Compound  Space group  Theory  Result
KNaMoO2F4  P4/nmm  r2SCAN  energy above the ground-state hull 158 meV/atom; atomisation energy per atom 4.46 eV per atom; density ρ 3.00 g cm⁻³
monoclinic PuFeAl  C2/m, no. 12  r2SCAN  resistivity × MFP, worst axis 40.8 ×10⁻¹⁶ Ω m²; spin polarization of the current -18 %